vdW-DF2 run on PtNiSi2 (P4mm), (110) surface, 4.6 Å film finished: calculated band gap = 0.00 eV
DFT-PBEsol run on MoNiP (P-62m), Co_Ni, 1 out of 9 finished: density of states within about 0.4 eV of the Fermi level = 0.642 states/eV per atom
DFT-PBEsol run on (11-20)-oriented Li2Mg4CoAu surface (R-3m), slab thickness = 4.5 Å finished: density of states within about 0.2 eV of the Fermi level = 0.559 states/eV per atom
RPBE run on (100)-oriented GaAlS3 surface (C2/m), slab thickness = 7.6 Å finished: calculated smallest direct gap = 1.393 eV